Calculated properties

* clean W(110), dicarbonyl(methylcyclopentadienyl)(nitrosyl)molybdenum adsorbed on a full inhibitor layer of butanethiol (bound by BuSH → C4H9* + S* + ½ H2; 2.7 per nm²), 1.48 nm² cell: rev-vdW-DF2//r2SCAN+rVV10 (remark: not checked against measurements) molecular adsorption energy (negative if bound) -0.69 eV
* dried a-SiO2 substrate with strained Si exposed at the surface and free OH at 1.4 groups/nm², (cyclopentadienyl)tris(dimethylamido)hafnium adsorbed, 1.45 nm² cell: ωB97M-V//r2SCAN+rVV10 (remark: not checked against measurements; one patch of a glass that a learned potential made; the adsorbed molecule has a nearly broken bond; the slab has a lower form) molecular adsorption energy (negative if bound) -3.80 eV
* a-Si3N4 surface bearing 4.3 NH2 groups and 4.3 NH groups per nm², butyltrihydroxysilane adsorbed, 1.16 nm² cell: ωB97M-V//r2SCAN+rVV10 (remark: not checked against measurements; one patch of a glass that a learned potential made; the slab has a lower form) molecular adsorption energy (negative if bound) -1.42 eV
* clean Ru(0001), MoO2Cl2 adsorbed on a full inhibitor layer of trimethoxy(propyl)silane (bound by Si(nPr)(OMe)3 → SiC6H15O3* + ½ H2; 1.9 per nm²), 1.57 nm² cell: optB88-vdW//r2SCAN+rVV10 (remark: not checked against measurements; it binds more strongly between the inhibitors; the adsorbed precursor is ionized, so this holds only at about one per cell) molecular adsorption energy (negative if bound) -1.02 eV